First-principles data

BEEF-vdW predicts that ordered In1.5Ga0.5Te5 [Cm, no. 8] (remark: doubtful: it includes the strain energy of another functional's geometry) has a ΔE_mix vs. Cmc21 Ga2Te5 and Cmc21 In2Te5 of 2.734 meV/atom.